Q: What does r2SCAN give for Ga6Y (P4/nbm)?
A: The formation energy is -0.4 eV per atom.

Task: estimate the LDA result for a (100) slab of ordered CdS0.6Te0.4 (Imm2) (film 4.3 angstroms in thickness) (remark: doubtful: it includes the strain energy of another functional's geometry).
Answer: surface energy 0.4 J/m²

Q: What does r2SCAN give for lithium substituting for zinc (14-fold site) in Cu2NbZn3 (P4/mmm) (site fraction 1/12)?
A: The lattice constant a is 2.853 Å, the lattice constant c is 9.973 Å, the mean distance from the doped site to its 14 nearest neighbours is 2.692 Å and the change in volume per atom is -0.291 %.

Task: estimate the PBEsol result for Ba2MgO6Se (Fm-3m).
Answer: bulk modulus 128 GPa

Q: What does HSE12 give for a (11-20) slab of Ga2Ir2MgSc (P-3m1) (film 6.5 angstroms in thickness)?
A: The calculated band gap is 0.0 eV.

Task: estimate the N12 result for titanium substituting for niobium in Cr3Si-type Nb3Rh (site fraction 1/24) (remark: doubtful: it includes the strain energy of another functional's geometry).
Answer: substitution energy -0.3 eV

Q: What does vdW-DF-cx give for AuCaIr (Imma)?
A: The density of states within about 0.4 eV of the Fermi level is 0.643 states/eV per atom.

Q: What does EAM (force field) give for a (001) slab of MoPtTi3 (Cmcm) (film 8.8 angstroms in thickness)?
A: The surface energy is 1.6 J/m².